Computed values

RbCsBr4 [C2/m, #12] by PET-OMat-S+D3(BJ) (machine-learned potential) -> Hill-averaged shear modulus GH 2.79 GPa, Young's modulus (Voigt–Reuss–Hill average) 7.71 GPa, Γ-point frequency of the computational cell's topmost phonon branch 213.0 cm⁻¹, alloy formation enthalpy from the C2/m parent compounds CsBr2 and RbBr2 2.855 meV atom⁻¹, Poisson's ratio νH in the Hill approximation 0.380, vL (polycrystal) 2.060 km/s
RbCdCl3 [P63/mmc] by r2SCAN+SOC -> electron effective mass 0.43 mₑ
full-Heusler Co2MnGe, at 7.5 GPa by r2SCAN meta-GGA -> cell parameter a 5.623 Å, ρ 9.167 g/cm³, ⟨dNN⟩ 2.435 Å, shortest Ge nearest-neighbour distance 2.435 Å, maximum first-shell bond length around germanium 2.435 Å, ΔV/V0 -3.220 % [experimental value: Co2MnGe (L21, Fm-3m) at ambient pressure: a = 5.743 Å (298 K)]
delafossite InCuO2, +1.5% uniaxial strain along [11-20], other dimensions held by HSE06 hybrid DFT -> theoretical minimum direct band gap 2.577 eV, strain energy 1.810 meV atom⁻¹, axial stress under uniaxial loading (tensile positive) 2.782 GPa
Al2CuTi [I-4m2, #119] by r2SCAN meta-GGA -> density of electronic states g(E) within roughly 0.2 eV on either side of the Fermi level 0.711 states/eV per atom, average vF 4.037 10⁵ m/s, free-carrier plasma energy averaged over all directions 4.891 eV, directionally averaged resistivity–mean free path product 9.389 10⁻¹⁶ Ω m²
Zr3ScAg4 [I4mm] by HSE06 hybrid DFT -> heat of formation -0.15 eV/atom
AuK2Sb [Cmcm, #63] by DFT (PBEsol) -> Hill-averaged shear modulus GH 8.77 GPa, Young's modulus (Voigt–Reuss–Hill average) 22.79 GPa, Poisson's ratio νH in the Hill approximation 0.300, vL (polycrystal) 2.471 km/s, transverse wave speed cT in a polycrystalline solid 1.321 km/s
Au2Ru2MoTa [Amm2, #38] by N12 -> atomic volume 15.9 A^3/atom
Pt5Rh [Cmmm, #65], +3% biaxial strain in the (010) plane, other dimensions held by DFT (PBEsol) -> frequency of the lowest Γ-point optical mode (negative values denote imaginary frequencies) 95.45 cm⁻¹
HgAg2Cl2Br2 [C2, #5], +3.38% shear strain between [001] and [010] by GW (G0W0@r2SCAN) -> theoretical band-gap energy 2.95 eV
ZnAl4P4S [R3m], on the lattice of ZnGa4P4S by HSE06 hybrid DFT -> frequency of the lowest Γ-point optical mode (negative values denote imaginary frequencies) 63.84 cm⁻¹
InAu4Sc [Cmmm, #65], on the lattice of YAu4In by DFT (PBEsol) -> electrical resistivity at 300 K 19.3 micro-ohm cm